Simulation summary

compound  case  method  interatomic distance between bonded Si and F atoms [Å]  interatomic distance between bonded Si and C atoms [Å]  Δz above the uppermost heavy atom of the adsorbate-free surface [Å]
(2×2)-O/Ru(0001) (0.25 ML, hcp hollow)  Si atom (bonded to F and 3 C) of intact adsorbed SiMe3F, coverage 0.99 per nm²  r2SCAN+rVV10  1.65  1.85  2.6